Task: estimate the r²SCAN+D3(BJ) result for BiSb3SeTe5 (Cm, No. 8).
Answer: volume 32.5 Å³ per atom

Task: estimate the rev-vdW-DF2 result for KYSe2 (P-3m1).
Answer: volume 29.2 Å³ per atom